Compound; Space group; System; experimental value; Method; Remark; Result
beta-GaSe; P63/mmc; -; GaSe (phase not stated): formation enthalpy -158.99 kJ/mol (298 K); rev-vdW-DF2; doubtful: it includes the strain energy of another functional's geometry; formation energy per atom -0.56 eV/atom
LiAlO2; P41212; (001) surface, 6.3 Å film; -; DFT (PBE); doubtful: it includes the strain energy of another functional's geometry; surface energy γ 1.59 J m-2
9R lithium; R-3m; neutral point defect V_Li (site 2 of 2), calculated in a cell of 48 atoms; -; DFT (PBEsol); -; "average outward breathing displacement of the defect's nearest neighbours -0.032 Å; displacement d_max of the most displaced host atom 0.050 Å"
potassium bismuth sulfide (KBiS2); R-3m; -; -; DFT (PBE); doubtful: it includes the strain energy of another functional's geometry; formation energy per atom -0.79 eV/atom
magnesium metagermanate (MgGeO3); C2/m; -; MgGeO3 (ilmenite structure, R-3): bulk modulus 187 GPa (isothermal, pressure derivative assumed 4, static compression); rigid-ion Morse (force field); -; bulk modulus 124 GPa
silver cobalt oxide (AgCoO2); R-3m; (11-20) facet, 5.7 Å thick; -; DFT (r2SCAN); -; E_vac − E_VBM 4.77 eV
lead selenide (PbSe); -; two-dimensional (2D) nanosheet; -; optB88-vdW; -; theoretical bandgap energy 1.39 eV
rock-salt silver chloride; Fm-3m; -; -; DFT (PBEsol); -; maximum zone-centre phonon frequency ω_max of the modelled cell 190.8 cm-1
Sb2SSeTe; P21/m; (010) facet, 8.1 Å thick; -; DFT (PBEsol); -; theoretical bandgap energy 1.13 eV
TiPtSe2Te2; Cm; -; -; DFT (r2SCAN); doubtful: it includes the strain energy of another functional's geometry; formation energy per atom -0.75 eV/atom
SnSi2Ge3; Pmn21; (100) facet, 8.2 Å layer with hydrogen surface passivation; -; rev-vdW-DF2; doubtful: it includes the strain energy of another functional's geometry; γ (relative to bulk and molecular H2) 0.396 J m-2
α-V2O5; Pmmn; sheet, 2 layers; -; PBE+D3(BJ); -; "avg. NN distance rNN 1.702 Å; vertical distance between the top and bottom atoms 8.748 Å; average layer-to-layer distance 4.490 Å"